Al5InGa2P2As6 in Pm was studied in r2SCAN (remark: doubtful: it includes the strain energy of another functional's geometry), where its energy of mixing from In3GaPAs3 and Al3GaPAs3 in the Pm structure equals 3.865 meV/atom.